We ran DFT-r2SCAN on a random mixed crystal of Ca0.5Sc0.5Cu2Si2 in I4/mmm and found that its mixing enthalpy is 7.1 meV atom⁻¹, its mixing enthalpy interaction parameter is 0.141 eV per shared site, its volumetric mass density is 4.92 g/cm^3 and its departure of the cell volume from Vegard's law (positive if larger) is -0.1 %.
We ran DFT-r2SCAN on the Y5Ir2In4 (110) surface in Pbam (2 In termination above YIr) and found that its WF is 3.91 eV.
When a random mixed crystal of GdYWO6 in P212121 is calculated with DFT-r2SCAN, the average magnitude of the local Gd spin moment (atomic spheres) is 6.86 μ_B.
When Al on the Si site (Al_Si) in Cu2HgSiSe4 in Pmn21 (in the growth that favours it most) is calculated with r2SCAN with HSE06 band edges, the defect formation energy at the valence band maximum (q = 0) is 0.77 eV and the defect formation energy at the valence band maximum (q = -1) is 0.80 eV.